Calculated properties

| Crystal | Symmetry | Case | Functional | Result |
|---|---|---|---|---|
| Au5 Nb1 | Cmmm | [001] axis strained by -2.4%, remaining dimensions unchanged | r2SCAN | D(E) averaged from about 0.2 eV below to about 0.2 eV above E$_{F}$ 0.760 states/eV per atom; energy difference ΔE with respect to the unstrained lattice 6.447 meV per atom; σ (uniaxial, tension positive) -5.141 GPa |
| Cu1 Sn1 Zr2 | P4/mmm | - | optPBE-vdW | D(E) averaged from about 0.2 eV below to about 0.2 eV above E$_{F}$ 0.837 states/eV per atom; average Fermi velocity 3.460 10⁵ m/s |
| TiMoSeTe3 | P3m1 | - | r2SCAN+rVV10 | D(E) averaged from about 0.2 eV below to about 0.2 eV above E$_{F}$ 0.223 states/eV per atom |
| Ge1 Sc2 Te1 | P6$_{3}$/mmc | - | LDA | D(E) averaged from about 0.2 eV below to about 0.2 eV above E$_{F}$ 0.222 states/eV per atom |